Calculated properties

## trilithium heptaphosphide (Li3P7) [P2_12_12_1]
r²SCAN results
first-order pressure coefficient of the electronic gap: -51.9 meV/GPa
calculated derivative of the band gap with respect to ln V: 1.36 eV
calculated rate of change of the minimum vertical gap with the natural logarithm of volume: 1.32 eV
bulk modulus of elasticity: 26.2 GPa

## BaFe(SO4)2 [P-1]
r2SCAN+U results
first-order pressure coefficient of the electronic gap: 7.2 meV/GPa
calculated derivative of the band gap with respect to ln V: -0.29 eV
calculated rate of change of the minimum vertical gap with the natural logarithm of volume: -0.38 eV
d(log moment)/d(log volume): 0.01
bulk modulus of elasticity: 40.7 GPa